amorphous HfO2 with 6.7 OH per nm², trimethylindium adsorbed on a full inhibitor layer of (dimethylamino)trimethylsilane (bound by SiMe3(NMe2) + H* → SiC3H9* + C2H7N; 2.5 per nm²), less one molecule per cell,, 1.19 nm² cell; transition-state theory on optB88-vdW//r2SCAN+rVV10 (remark: not checked against measurements; one patch of a glass that a learned potential made; with estimated vibrations); activation energy for molecular desorption from the Arrhenius equation at 250 °C: 1.19 eV; log10 k_des (k_des in s⁻¹) for desorption of the intact molecule at 150 °C: 5.7; log10 k_des (k_des in s⁻¹) for desorption of the intact molecule at 250 °C: 8.4; log10 k_des (k_des in s⁻¹) for desorption of the intact molecule at 350 °C: 10.3